First-principles data

At the G0W0 from r²SCAN (with r²SCAN's spin-orbit coupling added) level, Ga2SeS2 (space group I41md) shows a computed least direct gap by G0W0 with spin-orbit coupling of 3.98 eV and a computed excess of the least direct gap over the band gap by G0W0 with spin-orbit coupling of 0.00 eV.
At the G0W0 from r²SCAN (with r²SCAN's spin-orbit coupling added) level, zinc beryllium telluride (ZnBe2Te3) (space group No. 9) shows a computed least direct gap by G0W0 with spin-orbit coupling of 3.40 eV and a computed excess of the least direct gap over the band gap by G0W0 with spin-orbit coupling of 0.49 eV.
At the G0W0 from r²SCAN (with r²SCAN's spin-orbit coupling added) level, ordered CdSe0.8S0.2 (space group No. 156) shows a computed least direct gap by G0W0 with spin-orbit coupling of 1.68 eV and a computed excess of the least direct gap over the band gap by G0W0 with spin-orbit coupling of 0.00 eV.
According to G0W0 from r²SCAN (with r²SCAN's spin-orbit coupling added), ZnBeSe2 (space group I-42d) has a computed least direct gap by G0W0 with spin-orbit coupling of 3.96 eV and a computed excess of the least direct gap over the band gap by G0W0 with spin-orbit coupling of 0.00 eV.
At the G0W0 from r²SCAN (with r²SCAN's spin-orbit coupling added) level, ordered ZnGeSb0.5P1.5 (space group No. 5) shows a computed least direct gap by G0W0 with spin-orbit coupling of 1.41 eV and a computed excess of the least direct gap over the band gap by G0W0 with spin-orbit coupling of 0.00 eV.
According to G0W0 from r²SCAN (with r²SCAN's spin-orbit coupling added), potassium barium vanadium sulfide (KBaVS4) (space group No. 62) has a computed least direct gap by G0W0 with spin-orbit coupling of 2.60 eV and a computed excess of the least direct gap over the band gap by G0W0 with spin-orbit coupling of 0.00 eV.
At the G0W0 from r²SCAN (with r²SCAN's spin-orbit coupling added) level, GeI2Br (space group No. 12) shows a computed least direct gap by G0W0 with spin-orbit coupling of 3.78 eV and a computed excess of the least direct gap over the band gap by G0W0 with spin-orbit coupling of 0.13 eV.
At the G0W0 from r²SCAN (with r²SCAN's spin-orbit coupling added) level, zincblende ZnS shows a computed least direct gap by G0W0 with spin-orbit coupling of 3.71 eV and a computed excess of the least direct gap over the band gap by G0W0 with spin-orbit coupling of 0.00 eV.
According to G0W0 from r²SCAN (with r²SCAN's spin-orbit coupling added), Ga2In2CdP4Se (space group No. 160) has a computed least direct gap by G0W0 with spin-orbit coupling of 1.42 eV and a computed excess of the least direct gap over the band gap by G0W0 with spin-orbit coupling of 0.00 eV.
At the G0W0 from r²SCAN (with r²SCAN's spin-orbit coupling added) level, Ga2CdSe2S2 (space group No. 5) shows a computed least direct gap by G0W0 with spin-orbit coupling of 3.12 eV and a computed excess of the least direct gap over the band gap by G0W0 with spin-orbit coupling of 0.00 eV.
According to G0W0 from r²SCAN (with r²SCAN's spin-orbit coupling added), ordered Mg0.4Zn0.6Se0.2S0.8 (space group No. 8) has a computed least direct gap by G0W0 with spin-orbit coupling of 3.80 eV and a computed excess of the least direct gap over the band gap by G0W0 with spin-orbit coupling of 0.00 eV.
According to G0W0 from r²SCAN (with r²SCAN's spin-orbit coupling added), Ca4Sb2Te (space group I-42d) has a computed least direct gap by G0W0 with spin-orbit coupling of 2.43 eV and a computed excess of the least direct gap over the band gap by G0W0 with spin-orbit coupling of 0.28 eV.